DFT results

compound, symmetry, system, theory, film's refractive index n at 248 nm, film's extinction coefficient k at 248 nm
calcium bismuth scandium selenide Ca₃Bi₂Sc₃Se₄, "P-3m1, trigonal", "gap: HSE06, wavelength: 248, period: 100, width: 30, height: 150", "r2SCAN, with independent particles", 2.35, 1.55
Ag₂MgIn₄Te₄Se₄, "P-42m, tetragonal", "gap: HSE06, wavelength: 248, period: 100, width: 30, height: 150", "r2SCAN+D4 with the gap of HSE06, with independent particles", 2.89, 1.48
aluminum telluride Al₃Te₅, "P2₁, monoclinic", "gap: own, wavelength: 248, period: 100, width: 30, height: 150", "r2SCAN, with independent particles", 2.49, 2.17
Gd₂ZnAs₂O, "R-3m, rhombohedral", "gap: HSE06, wavelength: 248, period: 100, width: 30, height: 150", "r2SCAN with the gap of HSE06, with independent particles", 2.34, 1.94
Pb2Rh2O7, Fd-3m, "gap: HSE06, wavelength: 248, period: 100, width: 30, height: 150", "r2SCAN with the gap of HSE06, with independent particles", 1.92, 1.25
strontium lanthanum selenide SrLa₂Se₄, "I-42d, tetragonal", "gap: G0W0, wavelength: 248, period: 100, width: 30, height: 150", "r2SCAN with the gap of G0W0@r2SCAN, with independent particles", 3.19, 1.62
ZrNb2ON4, Cmc21, "gap: HSE06, wavelength: 248, period: 100, width: 30, height: 150", "r2SCAN with the gap of HSE06, with independent particles", 2.80, 1.69
lanthanum nickel iridium silicide La₂NiIrSi₂, "Imm2, orthorhombic", "gap: HSE06, wavelength: 248, period: 100, width: 30, height: 150", "r2SCAN, with independent particles", 2.05, 1.83
CsCl-type CoAl, -, "gap: HSE06, wavelength: 248, period: 100, width: 30, height: 120", "r2SCAN, with independent particles", 3.18, 1.44
zinc hafnium titanium nitride Zn₂HfTiN₄, "Cc, monoclinic", "gap: HSE06, wavelength: 248, period: 100, width: 30, height: 150", "PBEsol with the gap of HSE06, with independent particles", 3.10, 1.84
scandium indium molybdenum oxide ScInMoO₆, "Pbcn, orthorhombic", "gap: HSE06, wavelength: 248, period: 100, width: 30, height: 150", "r2SCAN with the gap of HSE06, with independent particles", 2.75, 1.48
sodium cadmium aluminum telluride NaCd₂AlTe₄, "I-42m, tetragonal", "gap: HSE06, wavelength: 248, period: 100, width: 30, height: 150", "r2SCAN with the gap of HSE06, with independent particles", 2.72, 1.72